DFT results

NaCo5O8 (F-43m)
functional: PBE
magnetic moment per atom: 0.3 Bohr magnetons per atom

Cs3FeO4 (Cmm2)
functional: r2SCAN+U
remark: the magnetic order is undecided
magnetic moment per atom: 0.4 Bohr magnetons per atom

CdBrCl (R3m)
functional: PBE
magnetic moment per atom: 0.0 Bohr magnetons per atom

CrCoRbCl6 (Cm)
functional: r2SCAN+U
magnetic moment per atom: 0.7 Bohr magnetons per atom

Fe2KRbO4 (F-43m)
functional: r2SCAN
magnetic moment per atom: 0.0 Bohr magnetons per atom

Cu4ScB (R3m)
functional: r2SCAN
magnetic moment per atom: 0.0 Bohr magnetons per atom

Ta2BaKO6 (Fm-3m)
functional: PBE
magnetic moment per atom: 0.0 Bohr magnetons per atom

Mn2ZnLiS4 (Pc)
functional: r2SCAN
magnetic moment per atom: 1.1 Bohr magnetons per atom

marcasite iron ditelluride (Pnnm)
functional: r2SCAN+rVV10
magnetic moment per atom: 0.0 Bohr magnetons per atom

SnK2GeF6 (Pm)
functional: rev-vdW-DF2
magnetic moment per atom: 0.0 Bohr magnetons per atom

cubic perovskite OsKO3
functional: r2SCAN+rVV10
magnetic moment per atom: 0.0 Bohr magnetons per atom

CuNbTi2 (P4_2/mmc)
functional: r2SCAN+rVV10
magnetic moment per atom: 0.0 Bohr magnetons per atom

iron tungstate (F-43m)
functional: PBE
magnetic moment per atom: 0.7 Bohr magnetons per atom

potassium diuranate (P2_1/m)
functional: r2SCAN+rVV10
magnetic moment per atom: 0.0 Bohr magnetons per atom

GaFe2GeN4 (I-4)
functional: r2SCAN
magnetic moment per atom: 0.1 Bohr magnetons per atom

CdNi4P3 (Imm2)
functional: r2SCAN
magnetic moment per atom: 0.0 Bohr magnetons per atom